{"compound": "In-site Ti complexed with added H near the boundary between amorphous Al2O3 and the (001) face of bixbyite In2O3", "system": "3.7 Å into the bixbyite In2O3 from interface 1", "method": "TASK", "remark": "one site in one model; one charge is only metastable; the same calculation in HSE06 missed its lab check", "transition level above valence band of bixbyite In2O3 (+2/+1) [eV]": 2.79}